formula	symmetry	method	resistivity temperature coefficient α at 300 K [% per K]	resistivity ρ at T = 77 K [μΩ cm]	8 nm wire resistivity at 300 K along the best of three axes [μΩ cm]	300 K current-weighted mean free path of conduction electrons [nm]	Drude scattering time τ at 300 K [fs]	κe (Wiedemann–Franz, 300 K) [W/mK]
TaNbPt2	Cmmm	PBEsol with spin–orbit coupling	0.36	1.6	15	8.7	12	68
BaNiSn3	I4mm	PBEsol with spin–orbit coupling	0.35	3.9	40	11	15	36
CdEr2Ge2	P4/mbm	r2SCAN	0.35	6.7	46	9.1	14	20
Au2Mg3Pt	P4/mmm	PBEsol with spin–orbit coupling	0.34	1.9	17	13	11	85